When a (001)-oriented Al₂Be₂CsSbTe₄ surface (P4̄2₁m, no. 113) is calculated with r2SCAN+rVV10, the electron affinity (semilocal DFT) is -0.48 eV and the E_vac − E_VBM (semilocal DFT) is 1.10 eV.
Experiment gives KI (Fm-3m) an electron affinity of 1.1 eV and an ionisation energy of 7.3 eV (photoemission threshold). We ran r2SCAN+rVV10 on a (110)-oriented CsCl-type potassium iodide surface (remark: about 0.4 eV more on a face of like energy) and found that its electron affinity (semilocal DFT) is 1.31 eV and its E_vac − E_VBM (semilocal DFT) is 5.38 eV.